Calculations on breaking of the H–Si bond of surface-bound SiH, giving H* and Si*, on Rh(211) predosed to 20.6 Si per nm² (A = 1.07 nm²) with RPBE//rev-vdW-DF2 (remark: the surface itself rearranges; the layer rearranges into a lower form than its reference; the layer has a lower arrangement that the search missed; the barrier may be too high, as the path starts above the reactants' lowest state; counts from the reactant's rearranged layer; the top may be too high, as its layer is in a higher form than the reactant's; a lower path, on which other bonds change too, may exist) yield an intrinsic activation energy of the surface step, from the adsorbed reactant of 1.35 eV.

With hybrid DFT (HSE06), we obtain for the Al vacancy (V_Al) in α-Al2O3 (charge -1, spin 1, about C1 symmetry, nucleus: Al with 6 O at 1.82 to 1.97 Å, 1.93 Å from the atom with the most spin) (remark: the isotropic part lacks core polarization) an isotropic component of the aluminum-27 hyperfine interaction of -11.4 MHz and a ²⁷Al anisotropic hyperfine constant b (A∥ = a + 2b) of 0.65 MHz.

With r2SCAN+rVV10, we obtain for the band of the antisymmetric N-C stretch of CH3 bonded to N (mixed with the rock of CH3 bonded to N; bend of OH bonded to Si; the lower in wavenumber of 2 such; one mode per cell) at the reacting site before the step O-Hf(C5H5)(NMe2)2* → O-HfH(C5H5)(NMe2)* + MeN=CH2 (earlier: HfCp(NMe2)3 binds at O-H and loses NMe2 as HNMe2) on α-cristobalite SiO2(101) with 4.9 single silanols per nm² (1.6 nm² cell) an average length of the stretching bonds of 1.462 Å, a longitudinal interatomic force constant (Cartesian IFC) of the bond of 19.1 eV/Å² and a weight of the assigned motion in the band of 34 %.

With hybrid DFT (HSE06), we obtain for an O vacancy near the interface of amorphous Al2O3 on amorphous In3GaZn2O8 (0.6 Å into the amorphous In3GaZn2O8 from interface 2, at a site bonded to 1 Al + 1 Ga + 1 In) (remark: one site in one model) a total spin moment in charge state 0 of 0.00 Bohr magnetons and a minimum Al-In distance across the vacancy (q = 0) of 2.89 Å.